α-cristobalite SiO2(101) with a surface NH2 density of 4.9 nm⁻², band of the C-C stretch of CH3 bonded to C (mixed with the N-C stretch of CH2 bonded to C and N; the lower in wavenumber of 2 such; 2 modes per cell) at the reacting site after the step N-H* + Hf(NEtMe)4 → N-Hf(NEtMe)3* + HNEtMe, 1.6 nm² cell; r²SCAN+rVV10 (remark: not checked against measurements; one of several forms of this termination; the product may have lower forms); per-cell infrared absorption intensity for light polarized normal to the surface: 10 km/mol